Calculated properties

A Sc atom occupying a Ga lattice site neighboring interstitial F in wurtzite gallium mononitride (charge 0, spin 1/2, about Cs symmetry, nucleus: Ga with 4 N at 1.89 to 1.96 Å, 1.89 Å from the atom with the most spin) was studied in HSE06 hybrid DFT (remark: this charge is never the stable one), where its CQ(⁶⁹Ga) equals 17.9 MHz, its electric field gradient asymmetry parameter equals 0.34, its net spin within the atom's Voronoi cell equals -0.003 electrons, its atomic s spin population ρs (PAW sphere) equals -0.006 electrons, its l = 1 component of the spin population in the atom's PAW sphere equals -0.009 electrons and its d contribution to the site's PAW-sphere spin magnetisation equals 0.011 electrons.